Calculated properties

bare TiN(100), reaction [C2H5O]* + MoO2Cl2 → Cl* + [C2H5O]MoO2Cl at a full inhibitor layer of ethanol (bound by EtOH → C2H5O* + ½ H2; 6.7 per nm²), 1.78 nm² cell / optB88-vdW//r2SCAN+rVV10 (remark: not checked against measurements) / transition-state energy (relative to the separated reactants) 0.98 eV / reaction energy (from the separated reactants to the adsorbed products) 0.57 eV / reaction energy (from the separated reactants to the separated products) 0.80 eV
ZnO (zinc monoxide), N_O-Al_Zn associate, charge 0, atom: O with 1 Al at 1.81 Å and 3 Zn at 2.01 to 2.05 Å, 1.8 Å from the defect / DFT (r2SCAN) / Bader charge of O (ground state) -1.43 e / change in the Bader charge of O (from the perfect crystal) -0.16 e
Ta (elemental tantalum) [Im3̄m], Al diffusing by the vacancy mechanism, on Ta's site, paired with a vacancy of Ta / DFT (r2SCAN) / Bader charge of Al (in the lowest state) -0.15 e / magnetic moment of Al (in the lowest state) 0.0 μB / relaxation volume (in the lowest state) -10.1 Å³ / shortest Al-Ta distance (in the lowest state) 2.84 Å
sublimation 1/3 Al3(NMe2)3H6(s) → AlC2H8N(g), molecular crystal, space group P21/c, 4 formula units per primitive cell / rev-vdW-DF2 (remark: this method missed its lab check on differences between like compounds) / change in zero-point energy on sublimation -7.6 kJ/mol